DFT (PBEsol) run on Sc3NiC4 in Immm finished: average volume per atom = 10.9 A^3/atom
rev-vdW-DF2 run on Ba3CaGa3 in P6_3/mmc, Ga(i)⁰ center, 42-atom supercell, referenced to the pure elements (remark: doubtful: it includes the strain energy of another functional's geometry) finished: formation energy = 0.62 eV
DFT (PBEsol) run on ordered Hg0.25Zn0.75S in R3m, V(Zn)⁰ center (site 6 of 6), 48-atom simulation cell (remark: doubtful: the moment doesn't fit the electron count, so bands are partly filled on this k-mesh) finished: theoretical max. energy gap near EF = 0.450 eV, theoretical E_gap (HOMO-LUMO) = 0.000 eV
DFT (r2SCAN) run on Zr2NbRh in P4/mmm finished: ΔEf = -0.41 eV atom⁻¹
r2SCAN+SOC run on V5WRu4(101) surface in P4/mmm, 11.7 Å thin film finished: electronic density of states near the Fermi level (within about 0.2 eV) = 0.946 states/eV per atom
MACE-MPA-0 (machine-learned potential) run on MnPt7Ge2Bi2 in I4/mmm, Mn(Ge)⁰ center, 24-atom supercell, referenced to the pure elements finished: formation energy = 1.59 eV
DFT (r2SCAN) run on Pd5O8 in F-43m finished: ΔEf = -0.37 eV atom⁻¹
hybrid DFT (HSE06) run on Sc6PdSi2(10-10) surface in P-62m, 6.3 Å thin film finished: theoretical energy gap = 0.00 eV
hybrid DFT (HSE06) run on rutile vanadium dioxide in P4_2/mnm (remark: doubtful: it includes the strain energy of another functional's geometry) finished: ΔEf = -2.52 eV atom⁻¹ [experimental value: formation enthalpy = -713 kJ/mol, or -2.46 eV/atom (tetragonal)]
HISS+SOC run on BaMoO4 in P21/m, (001) surface, 14.9 Å film finished: theoretical minimum direct band gap = 6.431 eV [experimental value: bulk BaMoO4 (scheelite, I41/a): optical gap = 4.5 eV (powder, ball-milled 5 h at 500 rpm, crystallite size 24 nm, UV-Vis absorption)]
DFT (r2SCAN) run on ZrNiGe(001) surface in Pnma, 10.9 Å thin film finished: electronic density of states near the Fermi level (within about 0.2 eV) = 0.582 states/eV per atom
DFT (PBEsol) run on AcCuTeO6 in P312 finished: theoretical energy gap = 0.37 eV
r2SCAN+D3(BJ) run on OsHBrCl5 in Cm (remark: doubtful) finished: average electron effective mass = 1.33 m₀
hybrid DFT (HSE06) run on SrTcO3, slab cut parallel to the (110) plane, slab thickness of about 10 Å, surface indexed in the ordered cell finished: E_vac − E_CBM = 2.76 eV
TM run on NiB in I41/amd, (110) surface, 6.2 Å film finished: electronic density of states near the Fermi level (within about 0.2 eV) = 0.454 states/eV per atom
r2SCAN+SOC run on YSc2Pd4Zn in R-3m, Lu(Y) center, 1 in every 4 substituted finished: substitutional energy = -0.12 eV